DFT results

formula  space group  case  theory  result
Sr2PdAg3Zn4  P-4m2  Hg atom occupying a Zn lattice site (site 1 of 3), 12.5% Hg doping  r²SCAN  lattice constant a 4.497 Å; lattice constant c 10.67 Å; change in volume per atom 1.789 %
Dy3PdIn5  P-62m  -  PBEsol+DMFT  largest lasting moment of a d shell in the paramagnet 0.000 μB; largest instantaneous moment of a d shell 0.745 μB; mass enhancement of the quasiparticles 1.001